Crystal	System	Functional	Remark	Result
SiH4 adsorbed on Si-terminated Mo3Si(110) precovered with 7.4 Br per nm²	1.35 nm² cell	rev-vdW-DF2	-	net Bader charge on the adsorbate 0.00 e; work function change on adsorption -0.02 eV; highest harmonic wavenumber of the adsorbate 2181 cm-1
H* on Al-terminated Al3Ta(110) with I preadsorbed at a coverage of 2.9 nm⁻²	1.4 nm² cell	rev-vdW-DF2	-	net Bader charge on the adsorbate -0.41 e; work function change on adsorption 0.02 eV; highest harmonic wavenumber of the adsorbate 1744 cm-1
RhCl(CO)2* on Si-precovered Rh(211), 3.7 Si nm⁻²	1.07 nm² cell	rev-vdW-DF2	a bond is so stretched that an adsorbate may be little more than its pieces; a ligand is bound by another atom than usual; an adsorbed state may be short-lived; it may split as it lands	net Bader charge on the adsorbate -1.16 e; work function change on adsorption 0.27 eV; highest harmonic wavenumber of the adsorbate 2018 cm-1
H2 adsorbed on Al-terminated γ-TiAl(110) precovered with 4.4 N(CH3)2 per nm²	1.37 nm² cell	rev-vdW-DF2	-	net Bader charge on the adsorbate -0.01 e; work function change on adsorption 0.01 eV; highest harmonic wavenumber of the adsorbate 4263 cm-1
atomic N on Al–Co-terminated CoAl(110) in the presence of 5.5 adsorbed Al(CH3) per nm²	0.91 nm² cell	rev-vdW-DF2	-	net Bader charge on the adsorbate -1.68 e; work function change on adsorption -0.14 eV; highest harmonic wavenumber of the adsorbate 750 cm-1
CH3O/Ru(0001) precovered with cod at a density of 1.3 nm⁻²	1.59 nm² cell, cod: 1,5-cyclooctadiene	rev-vdW-DF2	-	net Bader charge on the adsorbate -0.51 e; work function change on adsorption -0.20 eV; highest harmonic wavenumber of the adsorbate 2985 cm-1
CH2 adsorbed on Al/Cu-terminated θ-CuAl2(101)	-	rev-vdW-DF2	-	net Bader charge on the adsorbate -1.24 e; work function change on adsorption (one adsorbate per 1.41 nm²) -0.11 eV; highest harmonic wavenumber of the adsorbate 3014 cm-1
TiCpCl3 adsorbed on Si-terminated C54-TiSi2(111) precovered with 17.6 Ti per nm²	1.36 nm² cell	rev-vdW-DF2	the program warned about an electronic state; an adsorbed state may be short-lived; it may split as it lands	net Bader charge on the adsorbate -1.80 e; work function change on adsorption 0.05 eV; highest harmonic wavenumber of the adsorbate 3164 cm-1
adsorbed CH2C(C)CH2 on Al-terminated Ni2Al3(10-11)	-	rev-vdW-DF2	-	net Bader charge on the adsorbate -2.95 e; work function change on adsorption (one adsorbate per 1.21 nm²) 0.01 eV; highest harmonic wavenumber of the adsorbate 3086 cm-1
CH2CHCH_ad on the IrAl(110) facet terminated by both Al and Ir and already bearing AlCl at a surface density of 5.9 nm⁻²	1.02 nm² cell	rev-vdW-DF2	the layer rearranges into a higher form than its reference, and a lower one may exist	net Bader charge on the adsorbate -0.14 e; work function change on adsorption -1.03 eV; highest harmonic wavenumber of the adsorbate 3130 cm-1
SiH3(NMe2) adsorbed on Pt(111), with a quarter layer of O in fcc hollows (2×2)	coverage 0.94 per nm², intact	r²SCAN+rVV10	at best metastable, as a reacted form is lower in r2SCAN+rVV10	net Bader charge on the adsorbate 0.29 e; work function change on adsorption -1.15 eV
MoF6/Ge(100)-(2×1) with OH and H on opposite ends of each dimer and every OH on the same side of the row	coverage 0.78 per nm², intact	r²SCAN+rVV10	the gap nearly closes, so it's sensitive to the cell and method	net Bader charge on the adsorbate -0.37 e; vacuum level shift on adsorption 0.77 eV